According to r2SCAN+rVV10, the reaction H(g) + F* → HF(g) (abstraction by a radical) at a surface Ge atom on fluorine-covered germanium (001) 2×1 surface (2.56 nm² cell) has a zero-point correction to the reaction energy (from the separated reactants to the separated products) of 0.19 eV.